Task: estimate the rMS-RPBEl result for PbSnTi$_{6}$ [P$\bar{3}$] (3/3 superlattice).
Answer: density of states N(E) averaged over approximately E$_{F}$ ± 0.4 eV 1.407 states/eV per atom